Calculated properties

Compound & Space group & Theory & Result \\
\hline
SnSr2Se3 & P-3m1, No. 164 & MS0 & reciprocal of the direction-averaged inverse hole effective mass 0.545 m_0 \\
CaPb2WO6 & C2/m & DFT (PBEsol) & reciprocal of the direction-averaged inverse hole effective mass 0.773 m_0; Hill shear modulus 35.94 GPa; Young's modulus E in the Hill approximation 97.55 GPa; highest phonon frequency at q = 0 for the cell used in the calculation 789.1 cm⁻¹; Poisson's ratio (Voigt–Reuss–Hill average) 0.357; polycrystalline longitudinal sound velocity 4.309 km s⁻¹ \\